At the transition-state theory on HSE06-D3(BJ)//r2SCAN+rVV10 level, tetrakis(dimethylamido)hafnium adsorbed on a full inhibitor layer of 1,2,4-triazole (bound by triazole + OH* → C2H2N3* + H2O; 3.4 per nm²), less one molecule per cell, on amorphous SiO2 with 4.1 OH per nm² (1.45 nm² cell) (remark: not checked against measurements; one patch of a glass that a learned potential made; the slab has a lower form; with estimated vibrations) shows a log10 of the rate constant of molecular desorption in s⁻¹ (150 °C) of 10.9.